First-principles data

Calculations on rock salt LuTe [Fm$\bar{3}$m] with r²SCAN+rVV10 yield a density ρ of 9.26 g/cc, a cohesive energy of 4.78 eV/atom and a DOS at E$_{F}$ of 0.535 per eV per atom.
Experiment gives CuAg (amorphous) a density of 9.75 g/cm³ (metallic glass). Calculations on tetragonal CuAg [P4/nmm] with r²SCAN yield a density ρ of 9.89 g/cc, an energy above the lowest-energy combination of other phases of 39 meV per atom, a cohesive energy of 3.34 eV/atom and a DOS at E$_{F}$ of 0.28 per eV per atom.